monoclinic LiO₅PbV (space group #15); r²SCAN; shortest V–O distance 1.70 Å; shortest Li–O distance 1.88 Å; shortest Pb–O distance 2.06 Å
tetragonal AlB₂Ir₅Zn₂ (space group #127); r²SCAN; shortest Ir–B distance 2.15 Å; shortest Ir–Al distance 2.54 Å; shortest Zn–B distance 2.60 Å
TlPbAlF6 (space group Imma); r²SCAN; shortest Al–F distance 1.79 Å; shortest Pb–F distance 2.41 Å; shortest Tl–F distance 2.76 Å
Mg2AlSn (space group I4/mmm); r²SCAN; shortest Mg–Al distance 3.09 Å; shortest Mg–Sn distance 3.09 Å